Computed values

crystal & space group & case & functional & remark & surface formation energy [J/m2] \\
\hline
triclinic Cu$_2$ZnSnTeSe$_3$ & P1, #1 & (112) face & r2SCAN+rVV10 & may be polar & 0.54 \\
β-NaCaAlF$_6$ & - & (03$\bar{3}$2) face & r²SCAN & - & 0.67 \\
triclinic Mo$_2$AlGe$_3$ & P1, #1 & ($\bar{1}$22) face & r²SCAN & - & 1.70 \\
YAG (Y3Al5O12) & Ia-3d & (100) surface & r²SCAN & - & 1.83 \\
orthorhombic TaTe$_5$ & Cmcm, #63 & (021) face & vdW-DF3-opt2 & - & 0.24 \\
hexagonal CaAl$_2$P$_2$ & P6$_3$/mmc, #194 & (20$\bar{2}$1) face & r²SCAN & may be polar & 0.98 \\
Heusler Co$_2$ZnGe & - & (110) face & r²SCAN & - & 1.49 \\
orthorhombic Sr$_5$Al$_6$O$_{14}$ & Cmc2$_1$, #36 & (112) face & r²SCAN & may be polar & 1.28 \\